Calculated properties

PBEsol run on Si: the Si(001) surface with 2 Cl and 1 Si added, structure 3675d6 finished: energy relative to the starting structure = 1.11 eV